{"formula": "CaYTeSe", "sg": "R3m, No. 160", "case": "(11-20) surface plane, film 4.2 angstroms in thickness", "xc": "r2SCAN", "average nearest-neighbor distance [Å]": 2.806, "slab thickness between the outermost nuclei [Å]": 2.957, "separation of the closest pair of atoms [Å]": 2.721}
{"formula": "PdNi3", "sg": "P4/mmm", "case": "(110) surface, 3.6 Å film", "xc": "PBEsol", "average nearest-neighbor distance [Å]": 2.367, "slab thickness between the outermost nuclei [Å]": 1.989, "separation of the closest pair of atoms [Å]": 2.309}
{"formula": "MnS2O6F2", "sg": "P-3, No. 147", "case": "isolated sheet, 3-layer-thick film", "xc": "r2SCAN+D3(BJ)", "average nearest-neighbor distance [Å]": 1.531, "vertical distance between the top and bottom atoms [Å]": 19.79, "average layer spacing d_avg [Å]": 6.740}
{"formula": "Cr2B", "case": "(010) film, about 7 Å thick, with Mo for the outermost Cr", "xc": "PBEsol", "average nearest-neighbor distance [Å]": 2.071, "vertical distance between the top and bottom atoms [Å]": 6.717, "minimum distance d_min from a substitution site to any atom in the rest of the slab [Å]": 2.251}
{"formula": "MoIr2", "sg": "Cmcm, No. 63", "case": "(001) surface plane, film 10.9 angstroms in thickness", "xc": "r2SCAN", "average nearest-neighbor distance [Å]": 2.650, "slab thickness between the outermost nuclei [Å]": 8.724, "separation of the closest pair of atoms [Å]": 2.616}
{"formula": "La4Ag3Sn", "sg": "I4/mmm, No. 139", "case": "(100) surface plane, film 8.1 angstroms in thickness", "xc": "r2SCAN", "average nearest-neighbor distance [Å]": 3.221, "slab thickness between the outermost nuclei [Å]": 5.720, "separation of the closest pair of atoms [Å]": 3.103}
{"formula": "MgPtPdAl", "sg": "F-43m, No. 216", "case": "(110) surface plane, film 4.4 angstroms in thickness", "xc": "r2SCAN", "average nearest-neighbor distance [Å]": 2.582, "slab thickness between the outermost nuclei [Å]": 2.756, "separation of the closest pair of atoms [Å]": 2.527}
{"formula": "Ti2Co", "sg": "I4/mcm, No. 140", "case": "(100) surface plane, film 11.6 angstroms in thickness", "xc": "r2SCAN", "average nearest-neighbor distance [Å]": 2.423, "slab thickness between the outermost nuclei [Å]": 10.45, "separation of the closest pair of atoms [Å]": 2.334}
{"formula": "Hg2ZnSTe2", "sg": "I-4m2, No. 119", "case": "(100) surface plane, film 4.3 angstroms in thickness", "xc": "r2SCAN", "average nearest-neighbor distance [Å]": 2.537, "slab thickness between the outermost nuclei [Å]": 3.295, "separation of the closest pair of atoms [Å]": 2.461}
{"formula": "Pb8S4TeSe3", "case": "isolated sheet", "xc": "r2SCAN", "average nearest-neighbor distance [Å]": 2.748, "vertical distance between the top and bottom atoms [Å]": 3.131, "unit-cell parameter a [Å]": 8.837, "cell parameter along the b axis [Å]": 17.31, "mean Se–neighbor distance (5 nearest neighbors) [Å]": 3.007, "mean Te–neighbor distance (5 nearest neighbors) [Å]": 3.164}
{"formula": "Fe6PtNi2", "sg": "C2/m", "case": "(001) surface, 10.5 Å film", "xc": "PBEsol", "average nearest-neighbor distance [Å]": 2.466, "slab thickness between the outermost nuclei [Å]": 8.795, "separation of the closest pair of atoms [Å]": 2.442}
{"formula": "Co4Cu", "sg": "R-3m, No. 166", "case": "(10-11) surface plane, film 6.4 angstroms in thickness", "xc": "PBEsol", "average nearest-neighbor distance [Å]": 2.359, "slab thickness between the outermost nuclei [Å]": 5.562, "separation of the closest pair of atoms [Å]": 2.315}
{"formula": "zinc-blende InP", "sg": "F-43m", "case": "(110) surface, 6.2 Å film", "xc": "HSE06", "average nearest-neighbor distance [Å]": 2.530, "slab thickness between the outermost nuclei [Å]": 4.593, "separation of the closest pair of atoms [Å]": 2.511}
{"formula": "Hf4Fe", "sg": "I4/m, No. 87", "case": "(100) surface plane, film 11.5 angstroms in thickness", "xc": "r2SCAN", "average nearest-neighbor distance [Å]": 2.671, "slab thickness between the outermost nuclei [Å]": 10.47, "separation of the closest pair of atoms [Å]": 2.551}
{"formula": "In2Al3P2As3", "sg": "Imm2, No. 44", "case": "(100) surface plane, film 4.1 angstroms in thickness", "xc": "HSE06", "average nearest-neighbor distance [Å]": 2.396, "slab thickness between the outermost nuclei [Å]": 3.160, "separation of the closest pair of atoms [Å]": 2.278}
{"formula": "KIrF6", "case": "(11-20) film, about 8 Å thick (on the ordered crystal's own axes), with Cl for the outermost F", "xc": "PBEsol", "average nearest-neighbor distance [Å]": 2.079, "vertical distance between the top and bottom atoms [Å]": 7.586, "minimum distance d_min from a substitution site to any atom in the rest of the slab [Å]": 2.230}
{"formula": "Fe3Al4", "sg": "I4/mmm", "case": "(100) surface, 4.5 Å film", "xc": "PBEsol", "average nearest-neighbor distance [Å]": 2.472, "slab thickness between the outermost nuclei [Å]": 3.426, "separation of the closest pair of atoms [Å]": 2.350}
{"formula": "ZrNi3Zn2", "sg": "P-3m1, No. 164", "case": "(10-10) surface plane, film 7.2 angstroms in thickness", "xc": "r2SCAN", "average nearest-neighbor distance [Å]": 2.414, "slab thickness between the outermost nuclei [Å]": 6.407, "separation of the closest pair of atoms [Å]": 2.362}
{"formula": "Nb4GeSe8", "sg": "F-43m, No. 216", "case": "(001) surface plane, film 5.2 angstroms in thickness", "xc": "r2SCAN", "average nearest-neighbor distance [Å]": 2.507, "slab thickness between the outermost nuclei [Å]": 3.500, "separation of the closest pair of atoms [Å]": 2.422}
{"formula": "TaIr2Ga", "sg": "I4/mmm", "case": "(100) surface, 8.0 Å film", "xc": "r2SCAN", "average nearest-neighbor distance [Å]": 2.679, "slab thickness between the outermost nuclei [Å]": 6.554, "separation of the closest pair of atoms [Å]": 2.636}
{"formula": "ordered Sb2S1.5Te1.5", "sg": "P2/m, No. 10", "case": "isolated sheet, 2-layer-thick film", "xc": "r2SCAN+D3(BJ)", "average nearest-neighbor distance [Å]": 2.735, "vertical distance between the top and bottom atoms [Å]": 17.92, "average layer spacing d_avg [Å]": 10.28}
{"formula": "Ga2Te5", "sg": "I4/m, No. 87", "case": "(101) surface plane, film 15.4 angstroms in thickness", "xc": "HSE06", "average nearest-neighbor distance [Å]": 2.637, "slab thickness between the outermost nuclei [Å]": 14.55, "separation of the closest pair of atoms [Å]": 2.527}
{"formula": "MgZn5O6", "sg": "C2/m, No. 12", "case": "(100) surface plane, film 12.8 angstroms in thickness", "xc": "HSE06", "average nearest-neighbor distance [Å]": 2.118, "slab thickness between the outermost nuclei [Å]": 10.69, "separation of the closest pair of atoms [Å]": 2.104}
{"formula": "In4GaAs2Sb3", "sg": "I-4m2, No. 119", "case": "(100) surface plane, film 8.9 angstroms in thickness", "xc": "r2SCAN", "average nearest-neighbor distance [Å]": 2.678, "slab thickness between the outermost nuclei [Å]": 7.793, "separation of the closest pair of atoms [Å]": 2.443}